Calculated properties

Compound	Space group	Functional	Shear modulus [GPa]	Young's modulus [GPa]
lithium orthozirconate	Cmcm	r²SCAN	41	104
Na3LiWO5	P-1	r²SCAN	47	114
LiNiVO4	P4122	r²SCAN	74	188
ordered Ba0.5Ca0.5Pt2	F-43m	GGA-PBEsol	54	142
Ag2CuTaS4	P-42m	r²SCAN	15	37
sodium titanium sulfide Na8Ti8S31	P1	r²SCAN+rVV10	16	41
nickel zirconium antimonide Ni2ZrSb	Fm-3m	r²SCAN	39	109
chalcopyrite copper aluminium disulphide	-	r²SCAN	38	100